Calculated properties

## CH3SCl5 [No. 2]
r²SCAN+D4 results
volumetric mass density: 1.90 g/cm^3
formation energy with respect to competing phases: 112 meV atom⁻¹

## VClF2 [No. 9]
r²SCAN+U results
shear modulus μ: 19.3 GPa
E-modulus: 51.5 GPa

## K2ZrGe2O7 [C2/c]
DFT-r2SCAN results
ΔEf: -2.43 eV per atom

## L12 NiPt3 [No. 221]
DFT-r2SCAN results
bulk modulus B0: 254 GPa

## CrV2Cl6 [No. 7]
r²SCAN+U+rVV10 results
volumetric mass density: 3.13 g/cm^3
formation energy with respect to competing phases: 65 meV atom⁻¹

## Na2MnSnS4 [No. 10]
DFT-r2SCAN results
theoretical bandgap: 0.00 eV
experiment: NaSn0.5Mn0.5S2 (alloy, trigonal, R-3m): band gap 0.7 eV

## Ba4Fe3TiO12 [No. 8]
DFT-r2SCAN results
site magnetic moment (max.): 3.69 μ_B
FM stabilisation energy against the most favourable competing order: -58 meV per magnetic atom

## Rb2TeS2 [No. 15]
DFT-r2SCAN results
theoretical smallest direct gap: 1.45 eV